{"formula": "CsH3Rb2", "sg": "#164", "xc": "r2SCAN+rVV10", "shortest Rb–H bond length [Å]": 2.98, "shortest Cs–H bond length [Å]": 3.12}
{"formula": "AlLiP2Se6", "sg": "#5", "xc": "r2SCAN+rVV10", "shortest P–Se bond length [Å]": 2.20, "shortest Al–Se bond length [Å]": 2.57, "shortest Li–Se bond length [Å]": 2.75}
{"formula": "NiNp2RbS4", "sg": "#63", "xc": "DFT (r2SCAN)", "shortest Ni–S bond length [Å]": 2.28, "shortest Np–S bond length [Å]": 2.70, "shortest Rb–S bond length [Å]": 3.29}
{"formula": "AlNiTa", "sg": "#38", "xc": "DFT (r2SCAN)", "Ni–Ni nearest-neighbor distance [Å]": 2.37, "shortest Ni–Al bond length [Å]": 2.39, "shortest Ta–Ni bond length [Å]": 2.78}
{"formula": "GaIrS2Sn", "sg": "#8", "xc": "DFT (r2SCAN)", "shortest Ga–S bond length [Å]": 2.34, "shortest Ga–Ir bond length [Å]": 2.40, "shortest Ir–S bond length [Å]": 2.45, "shortest Sn–S bond length [Å]": 2.52}
{"formula": "Y3Mg3ZnAl2", "sg": "P-62m", "xc": "DFT (r2SCAN)", "shortest Mg–Zn bond length [Å]": 2.84, "shortest Mg–Al bond length [Å]": 2.87, "shortest Y–Zn bond length [Å]": 3.10}
{"formula": "InGeSbO6", "sg": "P42nm", "xc": "DFT (r2SCAN)", "shortest Ge–O bond length [Å]": 1.91, "shortest Sb–O bond length [Å]": 1.99, "shortest In–O bond length [Å]": 2.11}
{"formula": "Mn2Ta3W", "sg": "#123", "xc": "DFT (r2SCAN)", "shortest Ta–Mn bond length [Å]": 2.66, "shortest Ta–W bond length [Å]": 2.76}
{"formula": "Cu3F8Sn", "sg": "#21", "xc": "DFT (r2SCAN)", "shortest Cu–F bond length [Å]": 1.94, "shortest Sn–F bond length [Å]": 1.97}
{"formula": "CGeSc4Sn", "sg": "#63", "xc": "DFT (r2SCAN)", "shortest Sc–C bond length [Å]": 2.20, "shortest Sc–Ge bond length [Å]": 2.91, "shortest Sc–Sn bond length [Å]": 2.92}
{"formula": "Be2F8K3Na", "sg": "#164", "xc": "DFT (r2SCAN)", "shortest Be–F bond length [Å]": 1.51, "shortest Na–F bond length [Å]": 2.23, "shortest K–F bond length [Å]": 2.51}
{"formula": "AsFe2Pd8", "sg": "#12", "xc": "DFT (r2SCAN)", "shortest Fe–Pd bond length [Å]": 2.47, "shortest Pd–As bond length [Å]": 2.50, "Pd–Pd nearest-neighbor distance [Å]": 2.64}
{"formula": "Zr2Ti5NbCo2", "sg": "P4/mbm", "xc": "DFT (r2SCAN)", "shortest Ti–Co bond length [Å]": 2.41, "shortest Ti–Nb bond length [Å]": 2.78, "shortest Zr–Co bond length [Å]": 2.95}
{"formula": "C13H18BrNO2", "sg": "#4", "xc": "r2SCAN+rVV10", "shortest H–O bond length [Å]": 0.99, "shortest H–N bond length [Å]": 1.03, "shortest C–H bond length [Å]": 1.08, "shortest C–O bond length [Å]": 1.22, "C–C nearest-neighbor distance [Å]": 1.39, "shortest H–Br bond length [Å]": 2.20}
{"formula": "SrCaZn2Sn2", "sg": "P-3m1", "xc": "DFT (r2SCAN)", "shortest Zn–Sn bond length [Å]": 2.65, "shortest Ca–Zn bond length [Å]": 3.30, "shortest Sr–Sn bond length [Å]": 3.50}
{"formula": "Y2Au3Al5", "sg": "Ibam", "xc": "DFT (r2SCAN)", "shortest Au–Al bond length [Å]": 2.45, "shortest Y–Al bond length [Å]": 3.13}